Computed values

hexagonal BrGdI (P6_3mc) by r2SCAN+rVV10 -> compression modulus 23 GPa
tetragonal CFeY (P4_2/mmc) by r²SCAN -> compression modulus 118 GPa
triclinic MnOS3Sr2 (P1) by r²SCAN -> largest atom-resolved magnetic moment 4.23 μ_B, saturation magnetisation μ_0M_s 0.00 T, lowest energy among non-FM spin configurations, referenced to FM -134 meV per magnetic atom
RuSi3 (P-1) by r²SCAN -> theoretical density 5.04 g/cm3, formation energy with respect to competing phases 130 meV atom⁻¹, cohesive energy 5.37 eV atom⁻¹, electronic DOS g(EF) 0.11 per eV per atom